DFT results

With ωB97M-V//r²SCAN+rVV10, we obtain for the reaction O-[C3H9Si]* + Ta(NMe2)5 → O-Ta(NMe2)4* + [C3H9Si]NMe2 (Ta(NMe2)5 = pentakis(dimethylamido)tantalum) at a full inhibitor layer of (dimethylamino)trimethylsilane (bound by SiMe3(NMe2) + H* → SiC3H9* + C2H7N; 2.8 per nm²), less one molecule per cell, on a-SiO2 slab with 4.1 surface OH per nm² (1.45 nm² of surface per supercell) (remark: not checked against measurements; a higher saddle may lie on the way; one patch of a glass that a learned potential made; the slab has a lower form) an ETS relative to the separated reactants of 1.91 eV and an activation barrier from the adsorbed state of 2.73 eV.
Calculations on the reaction [C4H7O]* + HfCl4 → Cl* + [C4H7O]HfCl3* at a full inhibitor layer of butanal (bound by butanal → C4H7O* + ½ H2; 5.6 per nm²), less one molecule per cell, on clean (100)-oriented TiN surface (1.78 nm² of surface per supercell) with rev-vdW-DF2//r²SCAN+rVV10 (remark: not checked against measurements; from a constrained structure, not a true saddle; the top may be a constrained point on the way into the layer) yield an ETS relative to the separated reactants of -0.08 eV.
With rev-vdW-DF2//r²SCAN+rVV10, we obtain for the reaction AlMe2(OiPr) → AlMe(OiPr)* + Me* (AlMe2(OiPr) = isopropoxodimethylaluminium) at a full inhibitor layer of butanethiol (bound by BuSH → C4H9S* + ½ H2; 5.7 per nm²) on bare Ru(0001) (1.57 nm² cell) (remark: not checked against measurements; an unconfirmed saddle; the inhibitors move aside, over an unknown barrier) an ETS relative to the separated reactants of 2.20 eV and an activation barrier from the adsorbed state of 2.58 eV.
Calculations on the reaction Si-O + H2O → Si-OH + H-O of one molecule with one Si-O bond in amorphous SiO2 with one OH group to six Si (modelled as Si36O75H6) (at one 1.62 Å bond picked as typical, with the attacked Si bonded to 4 O, and the leaving O to 2 Si at an angle of 131° to the bond) with rev-vdW-DF2 on r²SCAN+rVV10 geometries (remark: barely checked against measurements; the glass is a bond-switching model; probably about 0.2 eV too low, to judge by coupled cluster on molecules) yield an E(TS) − E(free molecule) − E(empty glass) of 1.15 eV and an activation energy relative to the molecule's lowest-energy state next to the bond of 1.41 eV.
Calculations on the reaction O-H* + Ru(tmm)(CO)3 → O-Ru(CO)3(tmm·H)* (Ru(tmm)(CO)3 = tricarbonyl(trimethylenemethane)ruthenium) at a full inhibitor layer of acetylacetone (enol) (bound by Hacac + OH* → C5H7O2* + H2O; 3.3 per nm²), less one molecule per cell, on amorphous HfO2 with 6.7 OH per nm² (1.19 nm² cell) with r²SCAN+rVV10 (remark: not checked against measurements; a higher saddle may lie on the way; an unconfirmed saddle; one patch of a glass that a learned potential made) yield an ETS relative to the separated reactants of 1.26 eV, an activation barrier from the adsorbed state of 1.78 eV and a shift of the transition-state energy by the inhibitor, inhibited less uninhibited surface, each at its best site of 0.97 eV.
With optB88-vdW//r²SCAN+rVV10, we obtain for the reaction AlMe3 → AlMe2* + Me* (AlMe3 = trimethylaluminium) on a-Al2O3 slab with 7.2 surface OH per nm² (1.11 nm² of surface per supercell) (remark: r2SCAN+rVV10 missed its lab check on barriers; one patch of a glass that a learned potential made; other bonds change too; the slab has a lower form) an ETS relative to the separated reactants of -1.18 eV.
Calculations on the reaction [C6H6N]* + Hf(NO3)4 → NO3* + [C6H6N]Hf(NO3)3 at a full inhibitor layer of aniline (bound by aniline → C6H6N* + ½ H2; 5.4 per nm²), less one molecule per cell, on clean (111) facet of Cu (1.48 nm² of surface per supercell) with optB88-vdW//r²SCAN+rVV10 (remark: not checked against measurements; a higher saddle may lie on the way; a surface atom is drawn up, over an unknown barrier; an unconfirmed saddle) yield an ETS relative to the separated reactants of 1.78 eV and an activation barrier from the adsorbed state of 2.44 eV.
With r²SCAN+rVV10, we obtain for the reaction N-H* + RuCp2 → N-Ru(C5H5)* + CpH (RuCp2 = bis(cyclopentadienyl)ruthenium) at a full inhibitor layer of acetylacetone (enol) (bound by Hacac + NH2* → C5H7O2* + NH3; 3.4 per nm²), less one molecule per cell, on amorphous Si3N4 with surface densities of 4.3 NH2 and 4.3 NH per nm² (1.16 nm² of surface per supercell) (remark: not checked against measurements; its edge-sharing tetrahedra may be unusually reactive; one patch of a glass that a learned potential made; the slab has a lower form) an ETS relative to the separated reactants of 2.95 eV, an activation barrier from the adsorbed state of 3.69 eV, a shift of the transition-state energy by the inhibitor, inhibited less uninhibited surface, each at its best site of 1.19 eV, an energy of the adsorbed products relative to the separated reactants of 2.36 eV and a net reaction energy with reactants and products at infinite separation of 2.69 eV.